Within r²SCAN, the SrPt₃Al₂(101̄0) surface (#191) (Al termination above 2 Pt) is found to have a work function Φ of 4.25 eV.
Within r²SCAN, the BaNiSn₂Ge(001) surface (#107) (a half-occupied layer of Ba termination above Ni) is found to have a work function Φ of 1.55 eV.
the Ta₅As₄(100) surface (#87) (As termination above Ta) was studied in r²SCAN, where its tensile surface stress τ averaged over in-plane directions equals -0.1 N/m.
Within r²SCAN, a randomly mixed alloy of MgW₀.₃₅Mo₀.₆₅O₄ (#13) is found to have a mixing energy of -0.2 meV/atom, a mixing enthalpy interaction parameter of -0.004 eV per shared site, a density of 5.46 g/cc and a relative volume deviation from Vegard's law of 0.0 %.